- V_O with H and F added, near the amorphous HfO2/amorphous InGaZn4O7 interface, 0.2 Å from interface 1 on the amorphous HfO2 side: DFT-HSE06 (remark: one site in one model; not checked against measurements) binding energy (positive if bound) relative to a free H atom and a free F atom (charge 0 before and after) 8.47 eV
- V_O with H and F added, near the amorphous Al2O3/amorphous InGaZnO4 interface, 2.0 Å from interface 1 on the amorphous Al2O3 side: DFT-HSE06 (remark: one site in one model; a lower structure may be missing; not checked against measurements) binding energy (positive if bound) relative to a free H atom and a free F atom (charge +2 before and after) 8.12 eV, binding energy (positive if bound) relative to a free H atom and a free F atom (Fermi level at the VBM of amorphous InGaZnO4) 8.12 eV, binding energy (positive if bound) relative to a free H atom and a free F atom (Fermi level at mid-gap of amorphous InGaZnO4) 8.12 eV, binding energy (positive if bound) relative to a free H atom and a free F atom (Fermi level at the CBM of amorphous InGaZnO4) 8.12 eV